First-principles data

[r2SCAN+rVV10] Ga2SrTe4 (space group Cccm): phonon cutoff frequency = 240 1/cm, average phonon frequency ⟨ω⟩ = 116 1/cm, first-moment Debye temperature = 223 K, width of the largest phonon bandgap = 27 1/cm, vibrational zero-point energy = 21.6 meV/atom, heat capacity per unit mass at constant volume and 298 K = 0.229 J/(g K)
[r2SCAN and r2SCAN+rVV10] SnSiS3 (space group P21/c): highest polar LO phonon frequency = 614 1/cm
[r2SCAN+rVV10] In2SiS3 (space group P-1): per-axis rms displacement of In atoms from equilibrium at 0 K = 0.056 Å, per-axis rms displacement of Si atoms from equilibrium at 0 K = 0.053 Å, per-axis rms displacement of S atoms from equilibrium at 0 K = 0.061 Å
[r2SCAN meta-GGA] MgBeTe2 (space group I-42d): NLO coefficient d_powder = 8.86 pm/V, largest nonlinear optical coefficient d with fundamental and second harmonic polarised in the same direction = 12.1 pm/V, Miller's delta = 0.072 pm/V
[r2SCAN meta-GGA] ordered AgGa0.5Al0.5S2 (space group I-4): wavenumber of the most intense Raman band = 291 1/cm, area percentage of the strongest Raman peak = 52, Raman scattering efficiency S of the strongest mode = 1200 ×10⁻⁹ per cm per sr, combined scattering efficiency of all Raman-active modes = 2300 ×10⁻⁹ per cm per sr, orientationally averaged clamped-ion permittivity = 5.72
[r2SCAN+rVV10 and r2SCAN] Cd4Te2SeS (space group I-42m): centre of the most intense infrared absorption band = 254 1/cm, absolute infrared intensity of the most intense band = 442 km/mol, total infrared absorption intensity = 1541 km/mol, highest polar LO phonon frequency = 270 1/cm
[r2SCAN meta-GGA] LaAsS (space group Pnma): rms displacement of S along the a axis at 298 K = 0.088 Å, root-mean-square displacement of sulfur atoms along b at 298 K = 0.080 Å, root-mean-square displacement of sulfur along the c axis at 298 K = 0.082 Å
[r2SCAN+rVV10] SnCdAsP (space group Cc), at 600 K: percentage ratio of third-order to harmonic forces under classical thermal sampling = 25, percent of heat-carrying phonon scattering due to four-phonon processes = 28, off-diagonal contribution to lattice thermal conductivity in percent = 2
[r2SCAN + spin-orbit coupling] AlYCaO4 (space group I4mm), electron carriers: maximum PF/τ at room temperature = 3.3 ×10¹⁰ W/(m K² s), maximum PF/τ at 600 K = 9.0 ×10¹⁰ W/(m K² s), maximum PF/τ at 900 K = 16 ×10¹⁰ W/(m K² s)
[r2SCAN meta-GGA] BeCd3S4 (space group P-43m): largest linear electro-optic coefficient = 2.67 pm/V, maximum n³r = 33.8 pm/V, largest n³r divided by the dielectric constant along the field = 3.75 pm/V, refraction index = 2.329
[r2SCAN+rVV10] Cd2Sn2SbP3 (space group C2): phonon cutoff frequency = 344 1/cm, frequency of the uppermost LO branch as q → 0 = 344 1/cm, average phonon frequency ⟨ω⟩ = 177 1/cm, first-moment Debye temperature = 339 K, width of the largest phonon bandgap = 57 1/cm, vibrational zero-point energy = 32.9 meV/atom
[r2SCAN meta-GGA] ZnS (space group P63mc), at 600 K: phonon frequency below which 50% of the heat is carried = 62 1/cm, phonon frequency below which 90% of the heat is carried = 112 1/cm